CuGeHf2 in P4/mmm, tetragonal was studied in DFT-LDA, where its formation enthalpy equals -0.37 eV per atom.
AsIn6N5 in P31m, trigonal was studied in r2SCAN+D3(BJ), where its formation enthalpy equals -0.10 eV per atom.
AgLaN in P4/nmm, tetragonal was studied in optPBE-vdW, where its formation enthalpy equals -0.94 eV per atom.
AlAsB3P3 in Amm2, orthorhombic was studied in DFT-LDA, where its formation enthalpy equals -0.09 eV per atom.
Within hybrid DFT (HSE06), AlCuMo in Fmmm, orthorhombic is found to have a formation enthalpy of -0.03 eV per atom.
Within PET-OMat-S+D3(BJ) (machine-learned potential), HgMg2S8Zn5 in P3m1, trigonal is found to have a formation enthalpy of -0.93 eV per atom.
PdScSi in Pnma, orthorhombic was studied in DFT-LDA (remark: doubtful: it includes the strain energy of another functional's geometry), where its formation enthalpy equals -1.06 eV per atom.
Mo2Ag2Cu in I4mm was studied in PET-OMat-S (machine-learned potential), where its formation enthalpy equals 0.39 eV per atom.